Relaxed structures from a DFT study of Ta(NtBu)(NEt2)3 adsorbed on fluorinated bixbyite Y2O3(111), with 3.1 bridging F per nm²

They can include metastable forms and reference structures, such as a clean host or a free molecule. Learned potentials proposed many of the starting structures, and made any amorphous part.

A slab (C16F12H39N4O66TaY48), relaxed in r2SCAN+rVV10 with the first 43 atoms held:
186
Lattice="14.9658 0 0 -7.4829 12.9608 0 0 0 33" pbc="T T F"
F 4.047 0.017 5.001
F 12.923 3.493 5
F 5.474 9.456 5.006
F 0.049 6.609 5.212
F -1.782 9.61 5.212
F 1.732 9.696 5.212
O 3.622 6.319 5.573
O -3.82 6.661 5.574
O 0.197 12.935 5.573
O 10.936 0.109 5.799
O 9.258 3.16 5.781
O 2.113 3.43 5.799
O 5.593 3.358 5.781
O 7.597 6.435 5.781
O 9.4 9.412 5.8
Y -1.974 5.538 6.064
Y 3.67 8.479 6.064
Y -1.698 11.896 6.064
Y 3.773 2.04 6.223
Y 7.346 2.067 6.154
Y 11.31 2.242 6.223
Y 9.499 5.325 6.154
Y 5.602 5.561 6.154
Y 7.366 8.671 6.223
Y 0 8.637 6.348
Y 1.764 5.469 6.401
Y -3.626 8.694 6.401
Y 1.86 11.75 6.401
Y 0.272 2.369 6.498
Y -5.563 11.536 6.499
Y 5.291 12.004 6.497
O 1.866 0.789 6.745
O 13.347 1.215 6.743
O 7.237 10.947 6.746
O 5.519 0.789 7.097
O 11.52 4.381 7.097
O -0.263 4.499 7.071
O 5.409 7.783 7.095
O 3.713 10.479 7.072
O -3.451 10.934 7.072
O -1.658 7.551 7.281
O 1.77 7.746 7.28
O -0.112 10.617 7.281
O 7.576 2.332 8.292
O 5.714 5.24 8.303
O 9.171 5.435 8.311
O 11.043 1.941 8.447
O 3.656 2.433 8.453
O 7.771 8.581 8.476
O 2.039 5.149 8.616
O -4.048 8.616 8.634
O 2.002 12.133 8.612
O 0.25 2.148 8.711
O -5.747 11.667 8.72
O 5.495 12.1 8.715
Y 2.12 0.935 9.079
Y 13.097 1.363 9.078
Y 7.236 10.658 9.086
Y 5.641 1.342 9.182
Y 10.988 4.208 9.182
Y 5.837 7.417 9.186
Y 0.004 4.327 9.293
Y -3.715 10.79 9.313
Y 3.726 10.798 9.296
Y 9.144 1.216 9.424
Y 7.494 4.329 9.352
Y 3.982 4.426 9.452
Y 1.877 7.267 9.504
Y 9.35 7.309 9.527
Y -2.14 7.704 9.538
Y 0.223 10.926 9.52
O -0.257 6.5 9.887
O 1.977 9.492 9.882
O -1.734 9.905 9.911
O 4.027 0.021 9.966
O 12.946 3.481 9.982
O 5.477 9.466 9.992
O 7.213 0.056 10.148
O 11.294 6.182 10.19
O 3.943 6.683 10.166
O 9.275 3.37 10.338
O 5.799 3.231 10.376
O 7.401 6.359 10.401
O 13.193 0.876 11.302
O 1.648 1.124 11.302
O 7.605 10.991 11.32
O 9.565 0.837 11.509
O 0.287 4.156 11.518
O 3.459 4.255 11.542
O -4.043 10.668 11.526
O 3.739 11.11 11.532
O 9.539 7.864 11.682
O 1.645 7.398 11.815
O -1.966 7.807 11.868
O 0.244 10.654 11.862
Y -0.267 6.273 12.101
Y 2.175 9.578 12.1
Y -0.002 0.019 12.22
Y -1.732 3.137 12.171
Y 5.606 9.857 12.195
Y -1.939 10.05 12.242
Y -3.87 12.923 12.154
Y 3.662 6.391 12.397
Y 0.125 12.918 12.378
Y 11.308 0.147 12.534
Y 9.354 3.017 12.48
Y 1.973 3.1 12.547
Y 5.465 3.312 12.526
Y 11.212 6.481 12.463
Y 7.631 6.577 12.547
Y 9.148 9.788 12.546
O -1.93 12.225 12.735
O -2.052 5.156 12.839
O 9.349 5.2 12.774
O 4.02 8.533 12.82
O 7.359 2.174 12.883
O 5.715 5.482 12.906
O 11.374 2.304 13.013
O 7.269 8.694 13.043
O 3.806 1.972 13.063
F -0.048 2.025 13.393
H -0.017 8.422 13.382
F 5.76 11.908 13.387
F -5.705 12.066 13.353
F 2.022 5.161 13.626
F 2.03 12.187 13.639
F -3.956 9.273 13.92
C -0.351 8.322 14.435
H 11.167 4.116 14.514
H -0.944 7.387 14.473
H 0.217 10.953 14.624
N -1.258 9.445 14.744
H 9.184 6.108 14.838
H 9.277 7.87 14.876
H 1.393 7.191 14.97
H -2.014 12.102 14.982
H 1.626 8.935 15.144
H -4.462 11.185 15.126
N -3.877 6.888 15.26
C 0.906 8.122 15.273
H 8.405 9.79 15.258
C -0.521 10.574 15.347
C 9.614 6.959 15.384
H 8.028 11.502 15.517
C 10.991 4.354 15.561
H -2.281 5.632 15.725
H 9.918 4.317 15.767
Ta -2.923 8.677 15.825
C -1.418 11.709 15.806
C 11.617 5.684 15.947
C 8.572 10.647 15.921
H 11.463 3.562 16.149
C -4.913 10.972 16.093
H 0.055 10.228 16.213
H -0.799 12.522 16.194
H 0.667 8.054 16.33
H -2.079 11.384 16.612
H -4.815 11.901 16.671
C 9.045 6.956 16.8
H 7.959 7.073 16.753
N -4.161 9.912 16.768
H 8.109 10.38 16.873
H 11.531 5.818 17.031
H -0.061 6.282 17.196
H 9.254 6.018 17.316
N -2.055 8.065 17.264
H 9.448 7.776 17.393
H -1.426 5.42 17.91
C -0.686 6.2 18.086
H 0.481 8.682 18.165
C -4.365 9.967 18.219
C -1.368 7.539 18.417
H -5.42 10.195 18.42
H -3.646 11.999 18.547
H -4.177 8.98 18.633
H -2.436 10.737 18.799
H -0.054 5.887 18.921
C -0.305 8.536 18.906
C -3.488 10.989 18.93
H -0.759 9.505 19.113
H -3.203 6.691 19.223
C -2.362 7.298 19.565
H 0.161 8.171 19.825
H -2.747 8.243 19.951
H -3.709 11.001 19.999
H -1.868 6.774 20.387

A slab (C16F12H39N4O66TaY48), relaxed in r2SCAN+rVV10 with the first 43 atoms held:
186
Lattice="14.9658 0 0 -7.4829 12.9608 0 0 0 33" pbc="T T F"
F 4.047 0.017 5.001
F 12.923 3.493 5
F 5.474 9.456 5.006
F 0.049 6.609 5.212
F -1.782 9.61 5.212
F 1.732 9.696 5.212
O 3.622 6.319 5.573
O -3.82 6.661 5.574
O 0.197 12.935 5.573
O 10.936 0.109 5.799
O 9.258 3.16 5.781
O 2.113 3.43 5.799
O 5.593 3.358 5.781
O 7.597 6.435 5.781
O 9.4 9.412 5.8
Y -1.974 5.538 6.064
Y 3.67 8.479 6.064
Y -1.698 11.896 6.064
Y 3.773 2.04 6.223
Y 7.346 2.067 6.154
Y 11.31 2.242 6.223
Y 9.499 5.325 6.154
Y 5.602 5.561 6.154
Y 7.366 8.671 6.223
Y 0 8.637 6.348
Y 1.764 5.469 6.401
Y -3.626 8.694 6.401
Y 1.86 11.75 6.401
Y 0.272 2.369 6.498
Y -5.563 11.536 6.499
Y 5.291 12.004 6.497
O 1.866 0.789 6.745
O 13.347 1.215 6.743
O 7.237 10.947 6.746
O 5.519 0.789 7.097
O 11.52 4.381 7.097
O -0.263 4.499 7.071
O 5.409 7.783 7.095
O 3.713 10.479 7.072
O -3.451 10.934 7.072
O -1.658 7.551 7.281
O 1.77 7.746 7.28
O -0.112 10.617 7.281
O 7.598 2.305 8.302
O 5.706 5.228 8.293
O 9.159 5.379 8.295
O 11.041 1.94 8.471
O 3.647 2.417 8.453
O 7.744 8.588 8.453
O 2.031 5.146 8.609
O -4.044 8.626 8.615
O 2.012 12.159 8.623
O 0.261 2.154 8.714
O -5.744 11.661 8.727
O 5.49 12.109 8.723
Y 2.122 0.926 9.089
Y 13.115 1.377 9.06
Y 7.232 10.66 9.094
Y 5.631 1.332 9.182
Y 10.99 4.204 9.184
Y 5.81 7.41 9.188
Y 0.011 4.34 9.3
Y 7.479 4.307 9.348
Y -3.724 10.777 9.335
Y 3.717 10.793 9.304
Y 3.972 4.42 9.438
Y 9.315 7.301 9.418
Y 9.141 1.215 9.493
Y 1.869 7.269 9.499
Y -2.133 7.718 9.517
Y 0.247 10.958 9.516
O 1.969 9.487 9.844
O -0.263 6.508 9.883
O -1.716 9.931 9.906
O -2.01 3.492 9.981
O 5.469 9.477 9.991
O -3.459 12.958 9.996
O 11.289 6.207 10.145
O 7.211 0.095 10.161
O 3.924 6.666 10.152
O 5.78 3.223 10.357
O 9.287 3.367 10.383
O 7.364 6.319 10.362
O 13.256 0.899 11.285
O 1.663 1.097 11.322
O 7.608 10.987 11.328
O 0.29 4.189 11.543
O 3.448 4.234 11.524
O 9.403 7.855 11.479
O 9.564 0.77 11.642
O -3.985 10.602 11.6
O 3.722 11.141 11.583
O 1.629 7.375 11.831
O -1.934 7.858 11.837
O 0.286 10.754 11.807
Y -0.301 6.317 12.113
Y 2.178 9.523 12.114
Y -1.71 3.214 12.18
Y 5.619 9.861 12.191
Y -1.813 10.069 12.199
Y -3.88 12.884 12.194
Y -7.433 12.956 12.254
Y 7.523 0.016 12.414
Y 11.484 0.234 12.416
Y 3.653 6.367 12.403
Y 11.141 6.579 12.378
Y 9.374 3.075 12.524
Y 5.443 3.323 12.505
Y 7.604 6.577 12.511
Y 1.978 3.096 12.561
Y 9.166 9.674 12.557
O 4.068 8.497 12.719
O 7.36 2.248 12.831
O -2.12 5.221 12.8
O -1.936 12.222 12.771
O 9.348 5.262 12.862
O 5.697 5.478 12.892
O 11.407 2.351 12.999
O 3.809 1.952 13.065
O 7.256 8.676 13.055
F -0.044 2.034 13.391
F 5.763 11.946 13.398
F -5.704 11.986 13.409
F 2.1 5.101 13.669
F -4.379 8.336 13.738
H -1.306 7.461 14.208
F 1.548 10.002 14.177
H 2.732 11.864 14.245
H 9.998 0.7 14.281
H 0.4 8.007 14.254
H -3.449 10.545 14.306
H 5.989 0.91 14.676
C -0.541 7.972 14.82
C 2.375 12.716 14.845
H 2.438 7.534 15.005
N -1 9.358 15.035
N 0.928 12.543 15.05
H 8.337 1.679 15.195
H 3.439 9.791 15.258
H 4.176 7.436 15.353
H -2.866 8.429 15.354
C -3.173 10.531 15.364
H -2.65 11.462 15.576
C 7.905 0.808 15.714
C 6.398 0.945 15.687
C -2.328 9.319 15.693
H 0.065 6.143 15.797
C 3.203 7.724 15.76
H 4.313 12.901 15.792
H -4.106 10.517 15.933
Ta 0.463 10.625 15.899
H 6.107 1.898 16.135
C -0.333 7.123 16.073
C 3.219 9.198 16.145
C 3.261 12.837 16.087
H 5.938 0.146 16.264
H -1.274 6.968 16.603
H 2.987 7.082 16.617
H 10.506 0.774 16.657
H 0.38 7.599 16.747
H 3.138 11.966 16.731
H 8.253 0.856 16.751
H -2.216 9.236 16.78
H 4.046 9.375 16.846
N 1.974 9.656 16.787
N -0.419 11.133 17.382
H -2.835 12.416 17.659
C 2.016 9.325 18.215
H -3.042 10.732 18.157
H 2.52 8.357 18.339
H 6.722 0.72 18.398
C -2.588 11.685 18.427
H 1 9.191 18.576
C -1.069 11.536 18.609
H 3.763 10.518 18.726
H 2.213 11.33 18.98
C 2.732 10.373 19.056
C -0.503 12.88 19.09
H 0.584 12.831 19.174
H -1.15 9.498 19.366
H -3.035 12.02 19.366
C -0.845 10.488 19.712
H 0.2 10.451 20.016
H 6.57 0.173 20.071
H 2.759 10.077 20.107
H -1.442 10.742 20.591

A slab (C16F12H39N4O66TaY48), relaxed in r2SCAN+rVV10 with the first 43 atoms held:
186
Lattice="14.9658 0 0 -7.4829 12.9608 0 0 0 33" pbc="T T F"
F 4.047 0.017 5.001
F 12.923 3.493 5
F 5.474 9.456 5.006
F 0.049 6.609 5.212
F -1.782 9.61 5.212
F 1.732 9.696 5.212
O 3.622 6.319 5.573
O -3.82 6.661 5.574
O 0.197 12.935 5.573
O 10.936 0.109 5.799
O 9.258 3.16 5.781
O 2.113 3.43 5.799
O 5.593 3.358 5.781
O 7.597 6.435 5.781
O 9.4 9.412 5.8
Y -1.974 5.538 6.064
Y 3.67 8.479 6.064
Y -1.698 11.896 6.064
Y 3.773 2.04 6.223
Y 7.346 2.067 6.154
Y 11.31 2.242 6.223
Y 9.499 5.325 6.154
Y 5.602 5.561 6.154
Y 7.366 8.671 6.223
Y 0 8.637 6.348
Y 1.764 5.469 6.401
Y -3.626 8.694 6.401
Y 1.86 11.75 6.401
Y 0.272 2.369 6.498
Y -5.563 11.536 6.499
Y 5.291 12.004 6.497
O 1.866 0.789 6.745
O 13.347 1.215 6.743
O 7.237 10.947 6.746
O 5.519 0.789 7.097
O 11.52 4.381 7.097
O -0.263 4.499 7.071
O 5.409 7.783 7.095
O 3.713 10.479 7.072
O -3.451 10.934 7.072
O -1.658 7.551 7.281
O 1.77 7.746 7.28
O -0.112 10.617 7.281
O 7.577 2.322 8.293
O 5.707 5.233 8.297
O 9.172 5.418 8.302
O 11.043 1.949 8.453
O 3.654 2.422 8.457
O 7.764 8.584 8.468
O 2.039 5.143 8.615
O -4.039 8.618 8.63
O 2 12.146 8.61
O 0.248 2.145 8.715
O -5.746 11.66 8.725
O 5.494 12.105 8.716
Y 2.118 0.93 9.086
Y 13.095 1.368 9.087
Y 7.228 10.661 9.082
Y 5.638 1.333 9.185
Y 10.992 4.219 9.188
Y 5.833 7.413 9.183
Y 0.002 4.326 9.296
Y 7.488 4.319 9.34
Y -3.716 10.783 9.324
Y 3.721 10.809 9.292
Y 9.149 1.226 9.435
Y 3.98 4.419 9.451
Y 1.881 7.265 9.494
Y 9.344 7.305 9.485
Y -2.125 7.708 9.544
Y 0.225 10.937 9.517
O -0.256 6.493 9.887
O 1.973 9.5 9.867
O -1.731 9.914 9.913
O 4.025 0.008 9.983
O 12.942 3.484 9.988
O 5.464 9.468 9.983
O 7.22 0.065 10.157
O 11.302 6.203 10.206
O 3.95 6.675 10.158
O 5.795 3.223 10.374
O 9.277 3.394 10.353
O 7.391 6.333 10.374
O 13.182 0.888 11.319
O 1.645 1.123 11.311
O 7.584 11.004 11.314
O 9.574 0.862 11.521
O 0.274 4.15 11.522
O 3.45 4.25 11.544
O 3.727 11.124 11.532
O 9.474 7.859 11.59
O -4.019 10.64 11.575
O 1.666 7.391 11.761
O -1.9 7.831 11.89
O 0.252 10.669 11.862
Y -0.243 6.27 12.11
Y 2.177 9.577 12.083
Y -0.009 0.028 12.235
Y -1.75 3.163 12.186
Y 5.586 9.863 12.18
Y -1.903 10.063 12.249
Y -3.866 12.915 12.179
Y 3.659 6.392 12.38
Y 0.136 12.939 12.39
Y 1.963 3.096 12.546
Y 9.366 3.053 12.498
Y 5.46 3.306 12.525
Y -3.768 6.56 12.472
Y 7.623 6.559 12.512
Y 9.107 9.762 12.499
Y 11.302 0.163 12.553
O -2.074 5.194 12.828
O 9.378 5.245 12.845
O 4.006 8.537 12.823
O -1.913 12.24 12.754
O 7.37 2.2 12.889
O 5.707 5.473 12.894
O 7.227 8.661 12.989
O 3.798 1.971 13.073
O 11.367 2.32 13.052
F -0.057 2.037 13.4
H 0.341 8.568 13.4
F 5.755 11.902 13.395
F -5.699 12.06 13.354
F 1.962 5.198 13.59
F 2.01 12.21 13.656
F -4.207 8.725 13.795
H 0.958 7.345 14.543
C 0.437 8.304 14.457
H -1.503 7.414 14.575
H 11.625 4.209 14.846
H 8.687 9.039 14.835
N -1.751 9.477 14.895
H -0.221 10.947 14.904
H 1.055 9.057 14.953
H 8.455 10.792 14.983
H -2.437 12.135 15.044
C -0.958 8.242 15.055
H 9.031 7.229 15.248
H 9.368 5.521 15.258
C 8.625 9.863 15.547
C -1.03 10.585 15.556
N 11.027 6.756 15.668
H 6.552 9.353 15.696
C 9.59 6.453 15.789
C 11.571 4.315 15.93
Ta -3.511 8.754 15.916
C -1.925 11.75 15.926
H -2.067 5.973 16.136
H -0.854 7.984 16.12
H -4.753 12.652 16.241
H 10.591 3.967 16.266
N -5.087 9.936 16.292
H -1.325 12.563 16.343
H 12.318 3.651 16.37
C -3.114 5.75 16.356
C 7.374 9.582 16.377
H -0.544 10.204 16.47
H -6.475 12.405 16.54
H -2.653 11.455 16.682
H 7.526 8.726 17.035
H 7.083 10.438 16.987
C -5.48 12.308 16.98
H 7.983 6.229 17.216
C 9.065 6.378 17.22
H -3.221 5.844 17.446
C -5.177 10.877 17.412
N -2.797 8.767 17.552
H 2.045 0.014 17.843
H 9.51 5.543 17.765
H 9.289 7.296 17.769
H -4.229 10.846 17.942
H -5.943 10.541 18.125
H -0.22 8.226 18.298
H -1.259 6.808 18.524
H -1.133 10.553 18.692
C -1.019 7.8 18.909
C -2.26 8.704 18.88
C -1.861 10.104 19.369
H -2.73 10.762 19.425
H -3.599 7.114 19.501
C -3.332 8.126 19.814
H -4.232 8.743 19.779
H -0.644 7.696 19.93
H -1.416 10.047 20.366
H -2.972 8.089 20.845

A slab (C16F12H39N4O66TaY48), relaxed in r2SCAN+rVV10 with the first 43 atoms held:
186
Lattice="14.9658 0 0 -7.4829 12.9608 0 0 0 33" pbc="T T F"
F 4.047 0.017 5.001
F 12.923 3.493 5
F 5.474 9.456 5.006
F 0.049 6.609 5.212
F -1.782 9.61 5.212
F 1.732 9.696 5.212
O 3.622 6.319 5.573
O -3.82 6.661 5.574
O 0.197 12.935 5.573
O 10.936 0.109 5.799
O 9.258 3.16 5.781
O 2.113 3.43 5.799
O 5.593 3.358 5.781
O 7.597 6.435 5.781
O 9.4 9.412 5.8
Y -1.974 5.538 6.064
Y 3.67 8.479 6.064
Y -1.698 11.896 6.064
Y 3.773 2.04 6.223
Y 7.346 2.067 6.154
Y 11.31 2.242 6.223
Y 9.499 5.325 6.154
Y 5.602 5.561 6.154
Y 7.366 8.671 6.223
Y 0 8.637 6.348
Y 1.764 5.469 6.401
Y -3.626 8.694 6.401
Y 1.86 11.75 6.401
Y 0.272 2.369 6.498
Y -5.563 11.536 6.499
Y 5.291 12.004 6.497
O 1.866 0.789 6.745
O 13.347 1.215 6.743
O 7.237 10.947 6.746
O 5.519 0.789 7.097
O 11.52 4.381 7.097
O -0.263 4.499 7.071
O 5.409 7.783 7.095
O 3.713 10.479 7.072
O -3.451 10.934 7.072
O -1.658 7.551 7.281
O 1.77 7.746 7.28
O -0.112 10.617 7.281
O 7.575 2.333 8.29
O 5.701 5.238 8.3
O 9.17 5.427 8.301
O 11.047 1.952 8.448
O 3.65 2.423 8.457
O 7.758 8.587 8.467
O 2.036 5.144 8.614
O -4.042 8.624 8.628
O 2.007 12.146 8.609
O 0.247 2.143 8.715
O -5.748 11.661 8.725
O 5.495 12.102 8.72
Y 2.114 0.929 9.086
Y 13.096 1.364 9.089
Y 7.232 10.661 9.091
Y 5.637 1.332 9.185
Y 10.994 4.219 9.182
Y 5.82 7.416 9.185
Y 0.002 4.321 9.296
Y 7.486 4.323 9.34
Y -3.72 10.784 9.329
Y 3.721 10.808 9.3
Y 9.152 1.232 9.422
Y 3.975 4.417 9.451
Y 1.872 7.264 9.497
Y 9.335 7.316 9.48
Y -2.115 7.725 9.524
Y 0.231 10.943 9.516
O -0.251 6.49 9.878
O 1.973 9.488 9.864
O -1.727 9.926 9.9
O 4.015 0.008 9.976
O 12.941 3.479 9.987
O 5.466 9.472 9.99
O 7.232 0.075 10.136
O 11.303 6.216 10.172
O 3.932 6.677 10.168
O 9.28 3.404 10.348
O 5.793 3.224 10.372
O 7.387 6.345 10.369
O 13.189 0.881 11.325
O 1.639 1.104 11.319
O 7.609 10.984 11.335
O 9.588 0.877 11.502
O 0.276 4.145 11.524
O 3.445 4.24 11.54
O 3.72 11.12 11.546
O 9.484 7.873 11.599
O -4.023 10.634 11.592
O 1.629 7.397 11.824
O -1.887 7.833 11.851
O 0.27 10.688 11.857
Y -0.267 6.265 12.098
Y 2.172 9.555 12.088
Y -1.748 3.148 12.185
Y 5.589 9.858 12.189
Y -1.886 10.077 12.249
Y -3.882 12.91 12.171
Y -0.007 0.01 12.253
Y 7.625 0.002 12.369
Y 3.65 6.375 12.397
Y -3.753 6.57 12.39
Y 9.372 3.066 12.496
Y 5.455 3.3 12.522
Y 7.605 6.56 12.506
Y 11.298 0.168 12.556
Y 1.961 3.091 12.556
Y 9.127 9.751 12.554
O -1.907 12.272 12.662
O -2.101 5.183 12.778
O 9.355 5.261 12.833
O 4.018 8.518 12.811
O 7.376 2.216 12.882
O 5.697 5.467 12.895
O 7.233 8.659 13.002
O 3.794 1.964 13.075
O 11.368 2.327 13.071
F -0.055 2.029 13.407
F 5.75 11.896 13.401
F -5.713 12.023 13.403
F 2.002 5.161 13.617
F 1.999 12.313 13.687
F -3.935 8.635 13.821
H -0.613 8.063 14.116
H 1.066 10.171 14.21
H 1.676 8.505 14.591
H 11.272 5.339 14.716
H 10.183 6.73 14.842
N -1.527 9.805 14.828
H -0.377 11.593 14.826
H -2.867 12.155 14.833
H 9.081 8.553 14.855
C -0.448 8.784 14.932
C 0.989 9.309 14.879
H 8.436 10.206 15
H -0.78 5.461 15.361
C 10.841 6.071 15.417
C -1.109 11.075 15.461
C 8.822 9.338 15.569
H -2.047 4.281 15.675
H 6.882 8.447 15.72
C -2.27 12.011 15.733
H 1.326 9.673 15.849
H 9.103 4.89 15.865
H -0.534 8.197 15.861
H 5.584 0.033 16.034
N -3.073 6.883 16.016
Ta -3.131 8.884 15.982
C -1.399 5.022 16.147
H -5.229 12.423 16.154
N -4.945 9.705 16.307
C 9.953 5.315 16.402
C 7.661 8.799 16.399
H -0.6 10.872 16.413
H -2.903 11.635 16.537
H 8.113 11.823 16.491
H -0.744 4.501 16.848
H 10.485 4.494 16.885
C -2.187 6.101 16.881
C -5.856 11.958 16.916
H 7.993 7.969 17.026
H 7.225 9.563 17.044
H 9.579 5.988 17.178
H -1.495 6.794 17.355
C -5.245 10.643 17.393
N -2.381 9.217 17.562
H -2.764 5.64 17.695
H -5.951 12.648 17.757
H -4.314 10.844 17.916
H 0.255 9.592 18.1
H 9.05 10.173 18.125
H -0.206 7.942 18.546
H -1.341 11.529 18.518
C -0.304 8.994 18.822
C -1.779 9.423 18.849
C -1.844 10.903 19.256
H -2.877 11.24 19.347
H -2.484 7.522 19.622
H 0.152 9.131 19.805
C -2.539 8.58 19.882
H -3.591 8.872 19.899
H -1.356 11.051 20.222
H -2.121 8.718 20.882

A slab (C16F12H39N4O66TaY48), relaxed in r2SCAN+rVV10 with the first 43 atoms held:
186
Lattice="14.9658 0 0 -7.4829 12.9608 0 0 0 33" pbc="T T F"
F 4.047 0.017 5.001
F 12.923 3.493 5
F 5.474 9.456 5.006
F 0.049 6.609 5.212
F -1.782 9.61 5.212
F 1.732 9.696 5.212
O 3.622 6.319 5.573
O -3.82 6.661 5.574
O 0.197 12.935 5.573
O 10.936 0.109 5.799
O 9.258 3.16 5.781
O 2.113 3.43 5.799
O 5.593 3.358 5.781
O 7.597 6.435 5.781
O 9.4 9.412 5.8
Y -1.974 5.538 6.064
Y 3.67 8.479 6.064
Y -1.698 11.896 6.064
Y 3.773 2.04 6.223
Y 7.346 2.067 6.154
Y 11.31 2.242 6.223
Y 9.499 5.325 6.154
Y 5.602 5.561 6.154
Y 7.366 8.671 6.223
Y 0 8.637 6.348
Y 1.764 5.469 6.401
Y -3.626 8.694 6.401
Y 1.86 11.75 6.401
Y 0.272 2.369 6.498
Y -5.563 11.536 6.499
Y 5.291 12.004 6.497
O 1.866 0.789 6.745
O 13.347 1.215 6.743
O 7.237 10.947 6.746
O 5.519 0.789 7.097
O 11.52 4.381 7.097
O -0.263 4.499 7.071
O 5.409 7.783 7.095
O 3.713 10.479 7.072
O -3.451 10.934 7.072
O -1.658 7.551 7.281
O 1.77 7.746 7.28
O -0.112 10.617 7.281
O 7.585 2.319 8.297
O 5.713 5.234 8.298
O 9.171 5.416 8.303
O 11.042 1.946 8.458
O 3.655 2.426 8.454
O 7.76 8.585 8.465
O 2.041 5.144 8.614
O -4.043 8.619 8.618
O 2 12.138 8.621
O 0.249 2.143 8.718
O -5.754 11.674 8.717
O 5.494 12.099 8.721
Y 2.119 0.937 9.092
Y 13.097 1.362 9.093
Y 7.233 10.659 9.097
Y 5.641 1.336 9.184
Y 10.993 4.211 9.188
Y 5.83 7.411 9.186
Y 0.011 4.321 9.304
Y 7.491 4.32 9.348
Y -3.738 10.8 9.294
Y 3.727 10.795 9.306
Y 9.149 1.22 9.448
Y 3.982 4.419 9.447
Y 1.88 7.267 9.507
Y 9.333 7.311 9.474
Y -2.115 7.698 9.504
Y 0.232 10.93 9.523
O -0.237 6.487 9.874
O 1.975 9.492 9.89
O -1.753 9.922 9.893
O 4.031 0.024 9.982
O 12.945 3.48 9.993
O 5.478 9.464 9.997
O 7.211 0.054 10.167
O 11.302 6.215 10.175
O 3.942 6.675 10.162
O 5.801 3.223 10.373
O 9.282 3.39 10.364
O 7.39 6.338 10.382
O 13.188 0.875 11.325
O 1.649 1.105 11.325
O 7.611 10.98 11.335
O 9.562 0.845 11.536
O 0.279 4.154 11.543
O 3.454 4.238 11.532
O -4.066 10.691 11.495
O 3.737 11.108 11.544
O 9.463 7.858 11.585
O 1.646 7.4 11.832
O -1.854 7.813 11.799
O 0.222 10.641 11.856
Y -0.259 6.28 12.109
Y 2.167 9.577 12.123
Y -1.991 10.024 12.139
Y -0.001 0.004 12.249
Y -1.752 3.157 12.195
Y 5.616 9.85 12.202
Y -3.869 12.914 12.182
Y 3.671 6.378 12.393
Y -3.749 6.604 12.399
Y 0.113 12.909 12.395
Y 9.367 3.054 12.512
Y 5.467 3.306 12.523
Y 7.639 6.569 12.531
Y 11.301 0.148 12.553
Y 1.973 3.098 12.562
Y 9.177 9.743 12.556
O -2.109 5.198 12.793
O 4.033 8.52 12.809
O -1.939 12.176 12.8
O 7.367 2.182 12.893
O 9.391 5.256 12.858
O 5.721 5.471 12.893
O 3.81 1.967 13.074
O 11.364 2.307 13.06
O 7.281 8.679 13.064
F -0.055 2.019 13.401
F 5.752 11.895 13.403
F -5.694 12.019 13.403
F -3.775 8.86 13.465
F 2.086 5.154 13.637
F 1.996 12.149 13.643
H -0.125 8.491 13.83
H -0.876 10.626 14.505
H -0.574 4.736 14.713
H 9.601 7.432 14.666
H 2.248 8.347 14.673
C 0.088 8.318 14.911
H 1.54 9.96 14.953
H 0.1 7.237 15.074
H 12.008 4.138 15.152
H 10.742 6.211 15.242
C 1.468 8.896 15.211
H 8.358 9.153 15.319
H -5.236 10.303 15.255
H -3.204 10.446 15.415
H 8.505 5.401 15.591
C 10 6.944 15.575
C -1.063 10.336 15.555
C -0.311 4.487 15.745
N -0.992 8.886 15.701
H -0.035 3.43 15.785
H -2.423 11.986 15.799
C 9.037 9.772 15.914
H 0.553 5.084 16.043
C -2.397 10.912 15.984
H -0.252 10.822 16.118
C 12.26 3.916 16.191
H 12.497 2.852 16.263
C 8.855 6.198 16.252
H 1.695 8.811 16.276
N -4.28 7.924 16.4
H 8.425 10.529 16.408
N -1.863 6.161 16.548
H 8.009 6.851 16.472
C -1.517 4.769 16.648
H 11.387 4.118 16.817
Ta -2.314 7.858 16.823
C -5.159 8.952 16.949
H -2.583 10.754 17.053
H 9.19 5.745 17.187
H 9.08 8.495 17.637
H -4.557 9.626 17.566
C -1.152 4.433 18.1
H -0.843 3.388 18.189
H -0.812 9.99 18.257
H -0.332 5.07 18.437
H 0.706 8.025 18.585
N -2.024 8.355 18.747
H -2.008 4.597 18.756
H 11.235 6.194 18.798
C -0.962 9.299 19.092
C 0.375 8.642 19.423
H 10.396 7.582 19.495
H 1.138 9.399 19.62
C -3.774 6.857 19.666
C -2.443 7.553 19.892
H -1.293 9.911 19.944
H -1.683 6.801 20.146
H 0.303 8.004 20.305
H 10.93 6.252 20.537
H -2.528 8.216 20.766

The free adsorbate (C16H39N4Ta), relaxed in r2SCAN+rVV10:
60
C16H39N4Ta
Ta -0.041 0.056 -0.161
C 2.835 0.332 2.567
C 1.661 -0.651 2.472
C 2.204 -2.081 2.355
C 0.794 -0.535 3.732
N 0.861 -0.357 1.318
H 3.437 0.288 1.658
H 3.472 0.094 3.422
H 2.467 1.352 2.688
H 2.836 -2.329 3.211
H 2.794 -2.185 1.443
H 1.38 -2.795 2.317
H -0.052 -1.222 3.67
H 0.406 0.48 3.832
H 1.373 -0.774 4.627
C -0.367 -3.947 -1.575
C -0.67 -2.994 -0.424
N -0.868 -1.613 -0.846
C -1.961 -1.397 -1.79
C -3.331 -1.813 -1.271
H 0.486 -3.59 -2.155
H -1.216 -4.057 -2.252
H -0.128 -4.938 -1.186
H 0.163 -2.994 0.279
H -1.547 -3.359 0.128
H -1.753 -1.903 -2.743
H -1.991 -0.324 -2.036
H -3.39 -2.892 -1.121
H -4.111 -1.535 -1.983
H -3.539 -1.323 -0.317
C -3.5 2.079 -0.873
C -2.005 2.281 -0.639
N -1.429 1.395 0.369
C -1.792 1.739 1.742
C -0.953 2.871 2.323
H -3.862 2.764 -1.643
H -4.078 2.266 0.032
H -3.708 1.057 -1.196
H -1.819 3.332 -0.37
H -1.47 2.125 -1.583
H -2.855 2.008 1.79
H -1.672 0.848 2.361
H -1.024 3.778 1.72
H -1.281 3.116 3.336
H 0.096 2.572 2.363
C 2.014 2.721 -0.297
C 2.281 1.704 -1.393
N 1.143 0.818 -1.602
C 1.112 0.241 -2.942
C 2.231 -0.76 -3.211
H 2.883 3.364 -0.143
H 1.8 2.219 0.648
H 1.156 3.346 -0.551
H 3.193 1.139 -1.151
H 2.488 2.234 -2.335
H 0.15 -0.258 -3.095
H 1.161 1.053 -3.683
H 2.14 -1.185 -4.214
H 3.212 -0.29 -3.135
H 2.187 -1.574 -2.484
